Task: estimate the harmonic transition-state theory on RPBE//rev-vdW-DF2 result for isomerization of cyclic C(CCH$_2$)CCCHCH(ads) to CH$_2$CC(C)CHCHC(ads) over Ni/Si-terminated NiSi (111) (remark: the surface itself rearranges; the barrier may be too low, as DFT didn't follow the whole path; a much lower path may exist).
Answer: base-10 logarithm of the forward reaction rate constant in s⁻¹ at 200 °C -10.3, base-10 logarithm of the forward reaction rate constant in s⁻¹ at 300 °C -6.3, base-10 logarithm of the forward reaction rate constant in s⁻¹ at 400 °C -3.5 and log10 of the reverse rate constant in s⁻¹ at 300 °C 4.1

Task: estimate the harmonic transition-state theory on optB88-vdW//rev-vdW-DF2 result for *CH$_3$C(O)$_2$CHC(CH)O → *CH$_3$C(O)$_2$CHC(C)O + *H over Ru(10-11) (remark: the same calculation in rev-vdW-DF2 missed its lab check on barriers).
Answer: base-10 logarithm of the forward reaction rate constant in s⁻¹ at 200 °C 8.8, base-10 logarithm of the forward reaction rate constant in s⁻¹ at 300 °C 9.6, base-10 logarithm of the forward reaction rate constant in s⁻¹ at 400 °C 10.2 and log10 of the reverse rate constant in s⁻¹ at 300 °C, per site at unit coverages 5.0

Task: estimate the harmonic transition-state theory on RPBE//rev-vdW-DF2 result for the surface reaction CH$_3$NCH(ads) → CH$_3$NC(ads) + H(ads) on the Mo/N-terminated (001) plane of β-Mo$_2$N.
Answer: base-10 logarithm of the forward reaction rate constant in s⁻¹ at 200 °C 9.1, base-10 logarithm of the forward reaction rate constant in s⁻¹ at 300 °C 9.8, base-10 logarithm of the forward reaction rate constant in s⁻¹ at 400 °C 10.4 and log10 of the reverse rate constant in s⁻¹ at 300 °C, per site at unit coverages 8.2

Task: estimate the harmonic transition-state theory on rev-vdW-DF2 result for *CH$_3$N → *CH$_2$N + *H over Ir(111) (remark: this method missed its lab check on barriers).
Answer: base-10 logarithm of the forward reaction rate constant in s⁻¹ at 200 °C 3.1, base-10 logarithm of the forward reaction rate constant in s⁻¹ at 300 °C 4.8, base-10 logarithm of the forward reaction rate constant in s⁻¹ at 400 °C 6.0 and log10 of the reverse rate constant in s⁻¹ at 300 °C, per site at unit coverages 5.5

Q: What does harmonic transition-state theory on r2SCAN+rVV10//rev-vdW-DF2 give for *BHCl$_2$ → *BCl$_2$ + *H over Mo(111) (remark: the same calculation in rev-vdW-DF2 missed its lab check on barriers; further bonds break past the saddle)?
A: The base-10 logarithm of the forward reaction rate constant in s⁻¹ at 200 °C is 6.3, the base-10 logarithm of the forward reaction rate constant in s⁻¹ at 300 °C is 7.4, the base-10 logarithm of the forward reaction rate constant in s⁻¹ at 400 °C is 8.2, the log10 of the reverse rate constant in s⁻¹ at 300 °C, per site at unit coverages is 9.6 and the log10 of the reaction probability per gas-surface collision at 300 °C is 0.0.

Task: estimate the harmonic transition-state theory on optB88-vdW//rev-vdW-DF2 result for the reaction SiH3SiHSiH3* → SiH3SiH* + SiH3* on Si-terminated NbSi2(10-12) (remark: the same calculation in rev-vdW-DF2 missed its lab check on barriers).
Answer: base-10 logarithm of the forward reaction rate constant in s⁻¹ at 200 °C 10.9, base-10 logarithm of the forward reaction rate constant in s⁻¹ at 300 °C 11.3, base-10 logarithm of the forward reaction rate constant in s⁻¹ at 400 °C 11.5 and log10 of the reverse rate constant in s⁻¹ at 300 °C, per site at unit coverages 7.6

Task: estimate the harmonic transition-state theory on optB88-vdW//rev-vdW-DF2 result for the reaction Si(CH3)3(N(C(CH3)(NCH3))(CH3))* → Me-amd* + Si(CH3)3* on Cu(111) (Me-amd: N,N'-dimethylacetamidinate) (remark: the same calculation in rev-vdW-DF2 missed its lab check on barriers).
Answer: base-10 logarithm of the forward reaction rate constant in s⁻¹ at 200 °C -2.5, base-10 logarithm of the forward reaction rate constant in s⁻¹ at 300 °C 0.0, base-10 logarithm of the forward reaction rate constant in s⁻¹ at 400 °C 1.7, log10 of the reverse rate constant in s⁻¹ at 300 °C, per site at unit coverages -0.4 and log10 of the reaction probability per gas-surface collision at 300 °C -9.7

Q: What does harmonic transition-state theory on RPBE//rev-vdW-DF2 give for the reaction Al(acac)(CH3)2* → Al(CH3)2* + acac* on Al-terminated RuAl(100) (acac: acetylacetonate) (remark: DFT didn't follow the whole path)?
A: The base-10 logarithm of the forward reaction rate constant in s⁻¹ at 200 °C is -2.5, the base-10 logarithm of the forward reaction rate constant in s⁻¹ at 300 °C is 0.6, the base-10 logarithm of the forward reaction rate constant in s⁻¹ at 400 °C is 2.7, the log10 of the reverse rate constant in s⁻¹ at 300 °C, per site at unit coverages is 10.8 and the log10 of the reaction probability per gas-surface collision at 300 °C is -12.7.